When CsHgScF6 (space group P312) is calculated with DFT (PBEsol), the average electron effective mass is 0.92 m_e.
We ran DFT (PBEsol) on GeS2 (space group P4_12_12) and found that its average electron effective mass is 0.62 m_e.
We ran DFT (PBEsol) on ordered In0.25Ga0.5Al0.25Sb (space group I-4) (remark: doubtful: the gap is so narrow that the bands may be inverted) and found that its average electron effective mass is 0.02 m_e.
When PbS (space group P6_3mc) (under biaxial strain of +2% in the (0001) plane, other dimensions fixed) is calculated with rev-vdW-DF2 (remark: doubtful: the gap is so narrow that the bands may be inverted), the average electron effective mass is 0.18 m_e. In experiments on unstrained PbS (halite, Fm-3m), the electron mass is 0.16 m_e.
We ran DFT-LDA on Li2CaPbCl6 (space group R3) and found that its average electron effective mass is 1.06 m_e.
When CsSnI2Br (space group Pmmm) is calculated with PBEsol+D3(BJ) (remark: doubtful), the average electron effective mass is 0.21 m_e.
When ordered Si0.5Ge2.5N4 (space group Pm) (shear strain of +1.8% between the [001] and [010] directions) is calculated with DFT (PBEsol), the average electron effective mass is 0.28 m_e.
We ran HSE06 hybrid DFT on GeHfO3 (space group Pm-3m) (6 GPa) and found that its average electron effective mass is 0.29 m_e.
We ran HSE06 hybrid DFT on K5AgO2Po (space group P4/mmm) and found that its average electron effective mass is 0.48 m_e.
When C3Cl3BrN2S3 (space group P2_1/m) is calculated with HSE06+D3(BJ), the average electron effective mass is 4.02 m_e.
When HP3-SiS2 (3 GPa) is calculated with DFT (PBEsol), the average electron effective mass is 0.42 m_e.
When ordered Al0.75Ga0.25GeSe (space group C2/m) is calculated with HLE16, the average electron effective mass is 0.25 m_e.
When S (space group P3221) (at 1 GPa) is calculated with PBEsol+D3(BJ), the average electron effective mass is 0.65 m_e.
We ran DFT (PBEsol) on Li2SnF6 (space group P321) and found that its average electron effective mass is 0.78 m_e.
We ran rev-vdW-DF2 on TeAsI (space group P2_1/m) and found that its average electron effective mass is 0.20 m_e.
We ran HSE06 hybrid DFT on chalcopyrite CdSnP2 (under biaxial strain of +2% in the (100) plane, other dimensions fixed) and found that its average electron effective mass is 0.07 m_e. Measurements on unstrained CdSnP2 (I-42d) find an electron mass of 0.035 m_e (density-of-states).
We ran AM05 on KAgC2N2 (space group R-3m) ([1-100] axis strained uniaxially by -2%) (remark: doubtful) and found that its average electron effective mass is 0.84 m_e.
We ran optB88-vdW on LiNbOsSn (space group F-43m) and found that its average electron effective mass is 0.37 m_e.
We ran v2-sregTM on K3AsS4 (space group I-43m) and found that its average electron effective mass is 0.81 m_e.
When KAg3HfTe4 (space group P-43m) is calculated with MVS, the average electron effective mass is 0.90 m_e.
We ran HSE06 hybrid DFT on Mg2TaN3 (space group C2/c) ([010] axis strained uniaxially by +1.5%) and found that its average electron effective mass is 0.57 m_e.
When KMg2F5 (space group Immm) is calculated with r2SCAN meta-GGA, the average electron effective mass is 0.53 m_e.
We ran DFT (PBEsol) on ordered Zn0.5Cd0.5S0.25Se0.75 (space group P-42_1m) and found that its average electron effective mass is 0.08 m_e.
When CaCdPH (space group P63mc) (-1% biaxial strain in the (0001) plane) is calculated with DFT-LDA, the average electron effective mass is 0.44 m_e.
When Mg2RuH6 (space group Fm-3m) (uniaxial [111] strain of +2%, laterally clamped) is calculated with DFT (PBEsol), the average electron effective mass is 0.71 m_e.
When NaCdI3 (space group R-3) ((0001) plane strained biaxially by -2%) is calculated with r2SCAN meta-GGA, the average electron effective mass is 0.32 m_e.
When rhombohedral UCdO4 ((0001) plane strained biaxially by +3%) is calculated with r2SCAN+SOC (remark: doubtful), the average electron effective mass is 5.38 m_e.
When C2Cl4N3P (space group Cmcm) (1 GPa) is calculated with r2SCAN+D3(BJ) (remark: doubtful), the average electron effective mass is 3.51 m_e.
We ran r2SCAN+D3(BJ) on C11H15CuCl2N2O2 (space group P1) (remark: doubtful) and found that its average electron effective mass is 7.45 m_e.
When YAP (YAlO3) ((100) plane strained biaxially by +1%) is calculated with LAK, the average electron effective mass is 1.78 m_e.
When CsAuSe2 (space group P4/mbm) (at 2 GPa) is calculated with DFT (PBEsol), the average electron effective mass is 0.48 m_e.
When ordered Mg0.4Cd0.6S0.4Te0.6 (space group R3m) (at the lattice parameters of Mg2Zn3S2Te3) is calculated with DFT (PBEsol), the average electron effective mass is 0.15 m_e.